Computed values

compound	case	method	remark	d_min(Al-W) at the Al solute [Å]	d_min(Al-Ti) at the Al solute [Å]	d_min(Al-N) at the Al solute [Å]	q_Bader of the Al solute [e]	V_Vor(Al solute) [Å^3]
Al at the coincidence interface of W(001) with TiN(001)	most stable site, one solute atom per 0.80 nm², matched at 8:9 surface cells, rotated by 45°, TiN strained by -0.2% and -0.2%	r2SCAN	an idealized interface, with no sites tried inside the TiN	2.64	2.71	2.85	0.99	16.3